Within r²SCAN+rVV10, the (10-2) surface of Rb3SmP2S8 (P21) (ending in Rb over 2 S, S (out of PS2), Rb, PS (out of PS2) and P, from the bulk band edges) (remark: 4f levels left out) is found to have an ionization energy of 4.66 eV.

The (10-2) surface of SmMoO4F (P21/c) (ending in O over F and 2 O, from the bulk band edges) was studied in HSE06 hybrid DFT (remark: 4f levels left out), where its ionization energy equals 8.82 eV.

The (101) surface of Gd2OSe2 (Pnma) (ending in Se (out of GdSe2) over GdSe (out of GdSe2) and GdSe, from the bulk band edges) was studied in HSE06 hybrid DFT, where its ionization energy equals 6.37 eV.

The (100) surface of RbGaCr2O8 (C2/m) (ending in O over O, from the bulk band edges) was studied in HSE06 hybrid DFT, where its ionization energy equals 9.38 eV.

Within r²SCAN+U, the (0001) surface of TbCrTeO6 (P-31c) (outermost layer half a layer of Tb, subsurface 3 O, from the bulk band edges) (remark: 4f levels left out) is found to have an ionization energy of 7.03 eV.

The (20-1) surface of NbCl4 (C2/m) (outermost layer 3 Cl, subsurface Cl, from the bulk band edges) was studied in r²SCAN+rVV10, where its ionization energy equals 6.71 eV.

Within r2SCAN meta-GGA, the (010) surface of TlNO3-III (Pnma) (outermost layer half a layer of Tl, subsurface O, N2O4, O, 2 Tl and O, from the bulk band edges) is found to have an ionization energy of 6.15 eV.

Within r²SCAN+rVV10, the (001) surface of ordered CdSe0.5S0.5 (I-42d) (outermost layer half a layer of Cd, subsurface SeS, from the bulk band edges) is found to have an ionization energy of 5.75 eV.